{"compound": "potassium tantalum niobium oxide (K2TaNbO6)", "space_group": "P4mm", "system": "-0.8% biaxial strain in the (001) plane", "method": "PET-MAD-S 1.6+D3(BJ) (machine-learned potential)", "strain-induced change in total energy [meV per atom]": 1.806, "mean in-plane stress σ∥ (positive = tensile) [GPa]": -2.840}
{"compound": "GaPSe4", "space_group": "I-4", "method": "PBE", "volume per atom [Å³ per atom]": 27.9}
{"compound": "BN", "space_group": "P-6m2", "system": "+4.5% biaxial strain in the (0001) plane", "method": "GFN1-xTB (tight binding)", "remark": "doubtful", "reciprocal of the direction-averaged inverse hole effective mass [m_0]": 2.056}
{"compound": "NdRuO3", "space_group": "Pm-3m", "method": "SevenNet-0 (machine-learned potential)", "remark": "without LO-TO splitting", "ω_max(Γ) [cm-1]": 683}
{"compound": "MgZnSe2", "space_group": "P3m1", "system": "+0.8% biaxial strain in the (0001) plane", "method": "PBEsol", "frequency of the lowest Γ-point optical mode (negative values denote imaginary frequencies) [cm-1]": 50.23, "average high-frequency dielectric constant": 5.993}
{"compound": "silver copper tin antimonide (Ag7Cu5Sn3Sb)", "space_group": "Pmm2", "system": "+1.12% shear strain between [001] and [010]", "method": "PBE", "average nearest-neighbor distance [Å]": 2.810, "minimum first-shell distance around Ag [Å]": 2.742, "first-shell Ag bond distance (max.) [Å]": 3.430}
{"compound": "GeS", "system": "freestanding sheet", "method": "r²SCAN", "electron affinity [eV]": 3.11}
{"compound": "Fe-Co-Pd-Ni compound Fe2CoPdNi4", "space_group": "Pmmm", "method": "EAM (force field)", "remark": "without LO-TO splitting", "ω_max(Γ) [cm-1]": 295}
{"compound": "MnFeNiAl", "space_group": "F-43m", "method": "PBE", "total magnetic moment per atom [Bohr magnetons per atom]": 0.99}
{"compound": "cadmium gallium tin oxide (Cd3Ga2SnO8)", "space_group": "Cm", "method": "PBE0@PBE", "calculated band gap [eV]": 2.54}
{"compound": "Ti3C2Si", "space_group": "P6_3/mmc", "method": "PBE", "cell length a [Å]": 3.072, "unit-cell edge length c [Å]": 17.73, "density [g cm⁻³]": 4.485, "average nearest-neighbor distance [Å]": 2.210, "measured": "a = 3.067 Å, density 4.53 g/cm³ (theoretical (X-ray) density)"}
{"compound": "W4S3Se5", "space_group": "P3m1", "system": "+0.75% uniaxial strain along [0001]", "method": "GFN1-xTB (tight binding)", "volume per atom [Å³ per atom]": 18.2}
{"compound": "PbSiS4", "space_group": "I-4", "system": "at 3 GPa", "method": "PET-OMAD-S (machine-learned potential)", "volume per atom [Å³ per atom]": 22.0}
{"compound": "α-cristobalite SiO2", "space_group": "P4_12_12", "method": "HSE06", "calculated band gap [eV]": 7.40, "measured": "SiO2 (amorphous, fused silica): band gap 9.0 eV (298 K)"}
{"compound": "niobium vanadium gallium germanide (Nb3V3GaGe)", "space_group": "R3", "method": "PBE", "D(E) averaged from about 0.2 eV below to about 0.2 eV above EF [states/eV per atom]": 1.648}
{"compound": "cubic BaZrO3", "space_group": "Pm-3m", "system": "at 8 GPa, started as R3m", "method": "WC", "relative enthalpy ΔH vs. the Pm-3m polymorph [meV per atom]": 0.00}
{"compound": "indium gallium selenide (InGaSe2)", "space_group": "P4/ncc", "method": "HSEsol", "calculated band gap [eV]": 0.00}
{"compound": "ZrTiS4", "space_group": "P-3m1", "system": "+2.4% biaxial strain in the (0001) plane, other dimensions held", "method": "MACE-MPA-0+D3(BJ) (machine-learned potential)", "frequency of the lowest Γ-point optical mode (negative values denote imaginary frequencies) [cm-1]": -79.62}
{"compound": "CaCuOS", "space_group": "Pmmm", "method": "r²SCAN", "calculated band gap [eV]": 0.00}
{"compound": "Mg2SnGeN4", "space_group": "Pc", "method": "PBE", "reciprocal of the direction-averaged inverse hole effective mass [m_0]": 0.527}
{"compound": "CrTeO6", "space_group": "P4mm", "system": "at 20 GPa", "method": "PBEsol", "remark": "doubtful: the gap is so narrow that the bands may be crossed or inverted", "calculated band gap [eV]": 0.06}
{"compound": "γ-TiH", "space_group": "P4_2/mmc", "system": "-2.4% biaxial strain in the (001) plane", "method": "r²SCAN", "perpendicular strain ε⊥ along the (001) normal [%]": 2.106}
{"compound": "SiSn", "space_group": "R-3m", "system": "+2% biaxial strain in the (11-20) plane", "method": "LDA", "calculated band gap [eV]": 0.00}
{"compound": "Al3In2P3Sb2", "space_group": "Cm", "method": "r²SCAN", "calculated Eg (direct) [eV]": 1.442}